First-principles data

r²SCAN0 run on Cs3ReO5 (P212121) finished: static dielectric constant ε0 = 7.2
r²SCAN+rVV10 run on NaRb2SbSeS3 (No. 8) finished: static dielectric constant ε0 = 7.0